crystal  system  method  remark  result
gaseous HfH(NMe2)3⁻  doublet, anion of: tris(dimethylamido)hydridohafnium  ωB97X-D3(BJ)  more diffuse functions might bind the anion more; the ion is at best metastable  distance from central Hf to ligand H 1.943 angstrom; length of the shortest bond between central Hf and ligand N 2.096 angstrom; longest centre–ligand distance r_max(Hf–N) 2.101 angstrom; H-Hf-N bond angle (min.) 98 deg; widest H–Hf–N angle 148 deg; smallest nitrogen–hafnium–nitrogen angle 98 deg
gas-phase reaction Hf(CH3O)(MeCp)2(CH3) + SiH(NH2)3 → HfH(CH3O)(MeCp)2 + Si(CH3)(NH2)3  second reactant: a molecular model of a hydride on nitride; surface modeled: silicon nitride  ωB97X-D3(BJ)  -  r(Hf–H) for the bond formed in the first product 1.85 angstrom; Mayer bond order (MBO) of the newly formed Hf–H bond in the first product 0.96; Hirshfeld partial charge on the Hf atom of the first product 0.49 e; interatomic distance R(Si-C) of the newly created bond in the second product 1.87 angstrom; Si–C Mayer bond order in the second product (new bond) 1.12; Si Hirshfeld charge (product 2) 0.45 e